Calculated properties

* fcc Cu: PBEsol lattice constant a 3.577 Å, density 9.219 g/cm³, mean distance to the nearest neighbour 2.530 Å [experiment: a = 3.608 Å, density 8.933 g/cm³]
* MgZnSn2O6 in R3, at 6 GPa: PBEsol lattice constant a 5.246 Å, lattice constant c 13.85 Å, density 6.386 g/cm³, mean distance to the nearest neighbour 2.017 Å, shortest distance from Mg to its first shell of neighbours 2.023 Å, longest distance from Mg to its first shell of neighbours 2.144 Å
* MnCdS2 in R3m: PBEsol (remark: not the ground state) lattice constant a 4.029 Å, lattice constant c 19.55 Å, density 4.196 g/cm³, mean distance to the nearest neighbour 2.416 Å
* WMoC in I-4m2: PBEsol lattice constant a 4.273 Å, lattice constant c 7.990 Å, density 13.29 g/cm³, mean distance to the nearest neighbour 2.070 Å
* Cd3SeTe2 in P3m1, -2.4% strain applied along the [0001] axis: LDA lattice constant a 4.486 Å, lattice constant c 10.62 Å, density 6.023 g/cm³, mean distance to the nearest neighbour 2.686 Å, shortest distance from Se to its first shell of neighbours 2.597 Å, longest distance from Se to its first shell of neighbours 2.670 Å
* Fe3V7B8 in P6/mmm: PBE lattice constant a 7.891 Å, lattice constant c 3.057 Å
* WSeS in P-6m2, (0001) biaxial strain, ε = +2.4%: PBE+D3(BJ) lattice constant a 3.293 Å, lattice constant c 24.74 Å, density 8.431 g/cm³, mean distance to the nearest neighbour 2.479 Å, shortest distance from Se to its first shell of neighbours 2.538 Å, longest distance from Se to its first shell of neighbours 2.545 Å
* ordered Hf0.5Zr0.25Ti0.25S2 in P-42m, under 5 GPa pressure: LDA lattice constant a 6.002 Å, lattice constant c 6.051 Å, density 5.732 g/cm³, mean distance to the nearest neighbour 2.408 Å, shortest distance from Zr to its first shell of neighbours 2.529 Å, longest distance from Zr to its first shell of neighbours 2.705 Å
* KLaHfNbO6 in F-43m, at 2.5 GPa: PBEsol (remark: doubtful) lattice constant a 8.053 Å, mean distance from the Hf site to its 6 nearest neighbours 2.040 Å
* Cd4ZnTe5 in Cm, -1.5% biaxial strain in the (001) plane: PBEsol lattice constant a 14.74 Å, lattice constant b 4.442 Å, lattice constant c 11.11 Å, density 5.964 g/cm³, mean distance to the nearest neighbour 2.718 Å, shortest distance from Zn to its first shell of neighbours 2.614 Å
* GaInNAs in R3m: PBEsol lattice constant a 3.606 Å, lattice constant c 19.86 Å, density 6.093 g/cm³, mean distance to the nearest neighbour 2.235 Å, shortest distance from N to its first shell of neighbours 2.131 Å, longest distance from N to its first shell of neighbours 2.163 Å
* ordered AlP0.8As0.2 in I-4, -2.4% strain applied along the [001] axis: r2SCAN lattice constant a 8.787 Å, lattice constant c 5.376 Å, density 2.670 g/cm³, mean distance to the nearest neighbour 2.372 Å, shortest distance from Al to its first shell of neighbours 2.364 Å, longest distance from Al to its first shell of neighbours 2.437 Å
* SnHfO4 in P-4m2, under 20 GPa pressure: PBE lattice constant a 3.505 Å, lattice constant c 5.147 Å, density 9.484 g/cm³, mean distance to the nearest neighbour 2.022 Å, mean distance from the Sn site to its 4 nearest neighbours 2.026 Å
* SnIn3Ag3Sb in Pm: r2SCAN lattice constant a 5.666 Å, lattice constant b 4.545 Å, lattice constant c 7.439 Å, density 7.877 g/cm³, mean distance to the nearest neighbour 2.831 Å, β of the conventional cell 90.74 °
* LaSbSc2O6 in R32: r2SCAN lattice constant a 5.726 Å, lattice constant c 13.87 Å, density 5.650 g/cm³, mean distance to the nearest neighbour 2.131 Å, shortest distance from Sc to its first shell of neighbours 2.075 Å, longest distance from Sc to its first shell of neighbours 2.128 Å
* CoMnLa in Imma, (001) biaxial strain, ε = +3%: PBE lattice constant a 5.562 Å, lattice constant b 5.596 Å, lattice constant c 6.858 Å, density 7.865 g/cm³, mean distance to the nearest neighbour 2.687 Å, shortest distance from La to its first shell of neighbours 2.834 Å